First-principles data

Ba$_2$GaSn$_3$Zn$_4$ (P$\bar{4}$m2, tetragonal) by DFT (r2SCAN) => V/N 24.6 Å³/atom
AsBiPd$_4$ (C2/c, monoclinic) by DFT (r2SCAN) => magnitude of C$_Q$(As) 74.4 MHz, maximum arsenic nuclear quadrupole resonance (NQR) frequency 37.6 MHz
EuKPS$_4$ (Pnma, orthorhombic) by r2SCAN+rVV10 => bulk modulus K 24 GPa
calcium gallogermanate (Ca$_3$Ga$_2$Ge$_4$O$_{14}$) (C2, monoclinic) by DFT (r2SCAN) => bulk modulus K 117 GPa
hexaindium heptasulfide (In$_6$S$_7$) (P2$_1$/m, monoclinic) by DFT (r2SCAN) => bulk modulus K 44 GPa
MgRhSc$_2$ (Fm$\bar{3}$m, cubic) by DFT (r2SCAN) => reflectance trough wavelength 560 nm, minimum reflectance of the dip 36 %
K$_2$O$_8$PrRbV$_2$ (P$\bar{3}$m1, trigonal) by hybrid DFT (HSE06) (remark: 4f levels left out) => calculated bandgap energy 4.98 eV
GaIrSe3 (P21/m) by r2SCAN+rVV10 => V/N 23.0 Å³/atom
P$_6$Pa$_2$PuSr$_3$ (C2/m, monoclinic) by r2SCAN+rVV10 => ρ × λ (worst axis) 59.9 ×10⁻¹⁶ Ω m², degree of spin polarization of the current 7 %
Ba3TiSn2O9 (P-3m1) by DFT (r2SCAN) => electron effective mass in the ab plane 0.66 m_0, electron effective mass along [001] 0.78 m_0
CrGe$_3$Pt$_4$Sr$_2$ (P$\bar{4}$m2, tetragonal) by DFT (r2SCAN) => mean atoms-in-molecules (AIM) basin volume for Sr 17.4 Å3, mean atoms-in-molecules (AIM) basin volume for Cr 13.0 Å3, mean atoms-in-molecules (AIM) basin volume for Pt 24.5 Å3, mean atoms-in-molecules (AIM) basin volume for Ge 16.6 Å3
Ag$_3$PTe$_4$ (Pmn2$_1$, orthorhombic) by r2SCAN+rVV10 shifted to the HSE06 gap => calculated absorption threshold measured from the band-gap energy 0.05 eV, optical absorption edge at 10 μm⁻¹ (direct transitions only) 1.49 eV, coefficient of direct absorption for 589 nm light 21 per μm, theoretical maximum power conversion efficiency of a 0.5 μm thick solar cell from direct absorption 19.4 %
Ti5Fe4Pt (P4/mmm) by DFT (r2SCAN) => total spin magnetic moment with spin-orbit coupling 2.07 μB per formula unit
CoFe (Fd$\bar{3}$m, cubic) by r2SCAN + SOC => spin-only magnetisation 2.40 T [observed: CoFe (phase not stated): saturation magnetisation 2.45 T (Permendur, nominal 50% Co)]
Sr5CaAl2O8F2 (Fmm2) by DFT (r2SCAN) => electron DOS mass m$_{de}$ 0.43 m_0, effective density of states in the conduction band at 300 K 7e+18 per cm³, gap to the next-higher conduction band 0.91 eV, effective mass (holes) 2.1 m_0, m*$_{DOS}$,h 3.5 m_0, N$_V$ (300 K) 1.7e+20 per cm³
ordered SrSn$_{0.5}$Ge$_{1.5}$ (Pnma, orthorhombic) by DFT (r2SCAN) => main component V$_{zz}$ of the EFG tensor at Sn -2.75 ×10²¹ V/m², η$_Q$(Sn) 0.91
C$_{20}$H$_{22}$N$_2$O$_{10}$S$_2$Zn (C2/m, monoclinic) by r2SCAN+rVV10 => m$_e$*[010] 7.6 m_0, electron m* at 5° relative to the c axis 12 m_0
C$_{18}$H$_{11}$O$_7$PRe$_2$ (P$\bar{1}$, triclinic) by r2SCAN+rVV10 => V/N 12.2 Å³/atom
FeMgRh$_2$ (Fm$\bar{3}$m, cubic) by DFT (r2SCAN) => volume-normalized absorption cross section of a small nanosphere in water (400–700 nm) 11 μm²/μm³, volume-normalized absorption cross section of a small nanosphere in water (700–1350 nm) 3.6 μm²/μm³
Cl$_2$HTl (I4/mcm, tetragonal) by r2SCAN+rVV10 shifted to the HSE06 gap => refractive index n (λ → ∞) 1.96, ε$_{inf}$ 3.85, 589 nm refractive index 2.02, birefringence in the long-wavelength limit 0.070, 589 nm birefringence 0.069, Abbe number V$_d$ 24
Hf$_2$PdPt$_5$ (Pbam, orthorhombic) by DFT (r2SCAN) => V/N 16.0 Å³/atom
Zr2CuAl3 (Cm) by DFT (r2SCAN) => Fermi-level density of states 0.37 per eV per atom
Rh$_5$Sc$_4$Ta (P4/mmm, tetragonal) by DFT (r2SCAN) => ρ × λ (worst axis) 20.1 ×10⁻¹⁶ Ω m²
O$_{15}$P$_5$Pb$_2$Rb (Pc, monoclinic) by r2SCAN shifted to the HSE06 gap => optical absorption edge at 1 μm⁻¹ (direct transitions only) 6.09 eV, calculated absorption threshold measured from the band-gap energy 0.31 eV, optical absorption edge at 10 μm⁻¹ (direct transitions only) 6.40 eV, coefficient of direct absorption for 589 nm light 0.00 per μm, theoretical maximum power conversion efficiency of a 0.5 μm thick solar cell from direct absorption 0.0 %
BaAg2GeAs (I4mm) by DFT (r2SCAN) => magnitude of C$_Q$(As) 111 MHz, maximum arsenic nuclear quadrupole resonance (NQR) frequency 55.6 MHz
Mg$_2$O$_{12}$Zr$_5$ (P$\bar{1}$, triclinic) by DFT (r2SCAN) => average QTAIM charge of Mg 1.77 e, average QTAIM charge of Zr 2.67 e, average QTAIM charge of O -1.41 e
stannite copper cadmium germanium selenide (I$\bar{4}$2m, tetragonal) by DFT (r2SCAN) => mean atoms-in-molecules (AIM) basin volume for Cu 15.4 Å3, mean atoms-in-molecules (AIM) basin volume for Cd 21.6 Å3, mean atoms-in-molecules (AIM) basin volume for Ge 16.7 Å3, mean atoms-in-molecules (AIM) basin volume for Se 28.9 Å3
AgHBr (Fmmm) by r2SCAN+rVV10 => first-neighbor distance r(H–H) 0.75 Å, NN Ag–Br separation 2.75 Å
MgTi4S8 (C2/m) by DFT (r2SCAN) => imaginary part of the dielectric constant due to interband transitions at 0.5 eV 2.1, imaginary part of the dielectric constant due to interband transitions at 0.75 eV 0.46, imaginary part of the dielectric constant due to interband transitions at 1 eV 1.0, imaginary part of the dielectric constant due to interband transitions at 1.25 eV 7.1, imaginary part of the dielectric constant due to interband transitions at 1.5 eV 7.0, imaginary part of the dielectric constant due to interband transitions at 2 eV 8.6
FePt$_3$ (Cmmm, orthorhombic) by DFT (r2SCAN) => electronic density of states N(E$_F$) with SO coupling 0.76 per eV per atom, SOC-corrected cohesive energy 5.21 eV atom⁻¹
GdCo₂Ge₂ (I4/mmm) by DFT (r2SCAN) => average QTAIM charge of Gd 1.57 e, average QTAIM charge of Co -0.28 e, average QTAIM charge of Ge -0.51 e
N$_4$PuSr$_3$ (Fmm2, orthorhombic) by DFT (r2SCAN) => fully spin-polarised energy range at the top of the valence band 0.59 eV, energy of the other spin channel's band edge above the conduction band minimum 1.04 eV